Simulation summary

An Au substitutional neighboring a N substitutional (Au(Si)–N(Si)) in Si (charge +1, spin 1/2, about C1 symmetry) was studied in r2SCAN on HSE06 geometries, where its total spin-up minus spin-down population of the Au atoms equals 0.18 electrons, its total spin-up minus spin-down population of the N atoms equals 0.01 electrons and its total spin-up minus spin-down population of the Si atoms equals 0.81 electrons.

Au on Si's site in alpha-quartz SiO2 (P3221) (charge -2, spin 1/2, about C1 symmetry) was studied in DD-PBE0 on HSE06 geometries, where its total spin-up minus spin-down population of the Au atoms equals 0.66 electrons, its total spin-up minus spin-down population of the O atoms equals 0.33 electrons and its total spin-up minus spin-down population of the Si atoms equals 0.01 electrons.